Computed values

| crystal | symmetry | theory | atomic volume [Å³ per atom] |
|---|---|---|---|
| K3TaTe4 | Cmc2_1 | DFT (PBE) | 41 |